Experiment gives unstrained SiO2 (coesite, C2/c) a refractive index of 1.596 (at 589 nm, mean index). Experiment gives unstrained SiO2 (phase not stated) an electronic permittivity of 2.37. Calculations on coesite (silica) ((010)-plane biaxial strain: +1%) with r2SCAN+D4 yield an orientationally averaged electronic relative permittivity ε$_r$,∞ of 2.527 and a mean long-wavelength refractive index of 1.590.